First-principles data

Sn₅GeN₈ in #6
functional: r2SCAN
remark: doubtful: the cell and its end members may not have kept one structure
ΔH_mix relative to Ge₃N₄ (P63/m) and Sn₃N₄ (P63/m): 35.02 meV atom⁻¹